Calculated properties

1. AgCo₄La₈ (space group #12): r²SCAN electrons per atom (filled shells, Ag 4d) 9.7, band centre from the Fermi level (filled shells, Ag 4d) -5.46 eV
2. InPtEu (space group #62): r²SCAN shear modulus 27.6 GPa, Young's modulus 74.3 GPa, Poisson ratio 0.35, density 10.9 g/cm³, hydrostatic bulk modulus 79.8 GPa, universal anisotropy index 0.54
3. Rh₆ScSiP₃ (space group #174): r²SCAN interband ε2 (0.5 eV) 60, interband ε2 (0.75 eV) 31, interband ε2 (1 eV) 27, interband ε2 (1.25 eV) 25, interband ε2 (1.5 eV) 25, interband ε2 (2 eV) 20
4. Cs₅SiAs₃ (space group #62): r2SCAN+rVV10 electron mass (along b) 1.1 m_e, electron mass (along a) 1.3 m_e, electron mass (along c) 5.5 m_e
5. Ni₄La₁₁Ge₆ (space group #12): r²SCAN electrons per atom (filled shells, La 5d) 2.1, band centre from the Fermi level (filled shells, La 5d) -1.77 eV, electrons per atom (filled shells, La 4f) 0.2, band centre from the Fermi level (filled shells, La 4f) -1.32 eV, electrons per atom (filled shells, Ni 3d) 8.8, band centre from the Fermi level (filled shells, Ni 3d) -1.81 eV
6. AuCoSr₂N (space group #123): r²SCAN plasma frequency 3.55 eV, rms Fermi velocity 4.87 ×10⁵ m/s, resistivity times mean free path 20.1 ×10⁻¹⁶ Ω m²
7. MnSr₂TlO₅ (space group #123): r2SCAN+U distance to the next valence band of its spin 0.43 eV
8. In₄CuPt₂ (space group #166): r²SCAN states at the Fermi level 0.41 per eV per atom
9. AuBa₅O (space group #15): r²SCAN net spin moment (with spin-orbit coupling) 0.24 μB per formula unit
10. GaPd₄Si (space group #62): r²SCAN formation energy -0.7 eV/atom
11. Mn₃ClF₅ (space group #65): r2SCAN+U electrons per atom (filled shells, Mn 3d) 5.1, band centre from the valence band top (filled shells, Mn 3d) -2.26 eV, electrons per atom (filled shells, Cl 3p) 5.6, band centre from the valence band top (filled shells, Cl 3p) -2.88 eV, electrons per atom (filled shells, F 2p) 5.8, band centre from the valence band top (filled shells, F 2p) -4.67 eV
12. EuMnOS (space group P63mc): r2SCAN shifted to the HSE06 gap theoretical onset above band gap 0.08 eV, onset of direct absorption at 10 per μm 1.84 eV, direct absorption at 589 nm 39 per μm, efficiency of an ideal solar cell 0.5 μm thick by direct absorption 26.6 %
13. SrAg2InSe4 (space group I-42m): r2SCAN+rVV10 states at the Fermi level per eV per atom of its element (Ag 4d) 0.21, states at the Fermi level per eV per atom of its element (Sr 4d) 0.040, states at the Fermi level per eV per atom of its element (In 5s) 0.009, states at the Fermi level per eV per atom of its element (In 5p) 0.040, states at the Fermi level per eV per atom of its element (Se 4p) 0.32
14. PaPb₃Na₂Se₆ (space group #12): r2SCAN+rVV10 shifted to the HSE06 gap refractive index at 589 nm (along b) 2.78, refractive index at 589 nm (at 3° from a) 2.78, refractive index at 589 nm (nearly perpendicular to the ab plane) 2.92
15. HfLa₃N₄ (space group #65): r²SCAN resistivity times mean free path along worst axis 23.7 ×10⁻¹⁶ Ω m²
16. Pd₄MgSc₂La (space group #166): r²SCAN bulk modulus 80 GPa